Compound	Space group	Functional	Computed energy gap [eV]
Pd5Bi2	I-42d	r2SCAN	0.00
YZn₃P₃	#194	HSE06	0.80